IrNi2GeSi2 in Pm; PET-OMat-S (machine-learned potential); bulk modulus: 173 GPa